Simulation summary

At the DFT-r2SCAN level, Ba7Ru2O12 in P21212 shows a modulus of rigidity (G) of 33 GPa and a Young's modulus of 86 GPa.
At the DFT-r2SCAN level, DyCo3B2 in P6/mmm, #191 shows a modulus of rigidity (G) of 142 GPa and a Young's modulus of 348 GPa.
At the r²SCAN+rVV10 level, Mg2ZrS3 in P-3m1, #164 shows a modulus of rigidity (G) of 63 GPa and a Young's modulus of 157 GPa.
At the DFT-PBEsol level, Ti2CuAl5 in Pmmm, #47 shows a modulus of rigidity (G) of 88 GPa and a Young's modulus of 213 GPa.